Calculated properties

Task: estimate the DFT (PBEsol) result for the band of the antisymmetric Si-Cl stretch of Cl bonded to Si (one mode per cell) at the reacting site after the step SiH2Cl2(g) → SiHCl2* + H* (at the two atoms of one dimer (bare Ge and bare Ge)) on adsorbate-free Si(001)-(2x1) (slab model with a cell area of 2.4 nm²) (remark: the product may have lower forms).
Answer: harmonic wavenumber 559 cm⁻¹

Q: What does r²SCAN+rVV10 give for the band of the antisymmetric C-H stretch of CH3 bonded to O (2 modes per cell) at the reacting site after the step O-H* + Hf(MeCp)2Me(OMe) → O-Hf(MeCp)2(OMe)* + CH4 on Q³ α-cristobalite SiO2(101) surface (4.9 SiOH nm⁻²) (slab model with a cell area of 1.6 nm²) (remark: such values missed their lab check in r2SCAN+rVV10; the product may have lower forms)?
A: The intensity-weighted harmonic frequency ΣI_iω_i/ΣI_i is 3056 cm⁻¹, the Morse-estimated fundamental ν_01 is 2925 cm⁻¹ and the vibrational wavenumber in the harmonic approximation with hydrogen exchanged for deuterium is 2266 cm⁻¹.

Q: What does r2SCAN meta-GGA give for a boron atom occupying a hafnium lattice site in monoclinic HfO2 (P2_1/c, No. 14) (charge 0, C1 symmetry, local vibrational mode: the highest of 3, mainly a stretch of O-B) (remark: its lab check passed, but had no case like this)?
A: The harmonic wavenumber is 1288 cm⁻¹, the ω_harm (defect B: ¹¹B → ¹⁰B) is 1334 cm⁻¹ and the ω_harm (¹⁶O→¹⁸O, one O at 1.36 Å from defect B) is 1275 cm⁻¹.

Q: What does r²SCAN+rVV10 give for the band of the rock of CH3 bonded to N (mixed with the rock of CH3 bonded to C; the 3rd highest in wavenumber of 3 such; 3 modes per cell) at the reacting site after the step Hf(NEtMe)4 → Hf(NEtMe)3* + NEtMe* on bare beta-Si3N4 (0001) (slab model with a cell area of 1.5 nm²) (remark: such values missed their lab check in r2SCAN+rVV10; the product may have lower forms)?
A: The intensity-weighted harmonic frequency ΣI_iω_i/ΣI_i is 1075 cm⁻¹ and the vibrational wavenumber in the harmonic approximation with hydrogen exchanged for deuterium is 867 cm⁻¹.

Q: What does rev-vdW-DF2 give for the band of the O-H stretch of weakly hydrogen-bonded OH bonded to Al (the higher in wavenumber of 2 such; one mode per cell) on AlN(0001), with OH on three in four of the top Al atoms and H2O on the rest (1.0 nm² cell) (remark: the slab has an unscreened polarization field)?
A: The harmonic wavenumber is 3682 cm⁻¹.

Q: What does r2SCAN meta-GGA give for interstitial oxygen next to a hydrogen interstitial in beta-Ga2O3 (C2/m, No. 12) (charge -1, C1 but nearly Cs symmetry, local vibrational mode: the 4th highest of 5) (remark: its lab check passed, but had no case like this)?
A: The harmonic wavenumber is 877 cm⁻¹ and the harmonic vibrational frequency with ¹⁸O substituted for ¹⁶O at the defect O atom is 870 cm⁻¹.

Q: What does PBEsol at r²SCAN's lattice give for a nitrogen interstitial in monoclinic ZrO2 (charge +3, C1 symmetry, local vibrational mode: the 2nd highest of 3, mainly a stretch of O-N) (remark: its lab check passed, but had no case like this)?
A: The harmonic wavenumber is 1193 cm⁻¹.

Q: What does PBEsol at r²SCAN's lattice give for a hydrogen interstitial in AlAs (charge -1, C2v symmetry, local vibrational mode: the 2nd highest of 4) (remark: the cell may be too small)?
A: The harmonic vibrational frequency (64-site supercell, single k-point) is 908 cm⁻¹.

Task: estimate the r²SCAN+rVV10 result for a gain peak (mostly the O-H stretch of hydrogen-bonded OH bonded to two Al) in the infrared difference spectrum (after less before, reacting groups only, field normal to the surface, 20 cm-1 line width) of the step O-H* + SiCl4 → O-SiCl3* + HCl on OH-terminated α-Al2O3(0001) with 15.3 bridging OH nm⁻² (slab model with a cell area of 1.4 nm²) (remark: such values missed their lab check in r2SCAN+rVV10; the product may have lower forms).
Answer: harmonic wavenumber 3771 cm⁻¹

Q: What does DFT (PBEsol) give for C on Ge's site next to interstitial H in diamond-cubic Ge (Fd-3m) (at the measured lattice, charge -1, C3v symmetry, local vibrational mode: the highest of 4, mainly a stretch of C-H)?
A: The harmonic vibrational frequency (64-site supercell, single k-point) is 2749 cm⁻¹.

Task: estimate the HSE06 at r²SCAN's lattice result for a fluorine atom occupying a carbon lattice site next to a boron atom occupying a silicon lattice site in 4H-SiC (4H polytype, charge 0, Cs symmetry, local vibrational mode: the 2nd highest of 2, mainly a stretch of Si-F, in a phonon gap) (remark: its lab check passed, but had no case like this).
Answer: harmonic wavenumber 718 cm⁻¹

Q: What does ωB97X-D3(BJ) give for gaseous AsClBr⁻ (singlet, anion of: bromochloroarsenic) (remark: a ground state's spin is unsure)?
A: The harmonic vibrational frequency of mode 1 of 3 (ascending order) is 115 cm⁻¹, the harmonic vibrational frequency of mode 2 of 3 (ascending order) is 257 cm⁻¹ and the harmonic vibrational frequency of mode 3 of 3 (ascending order) is 346 cm⁻¹.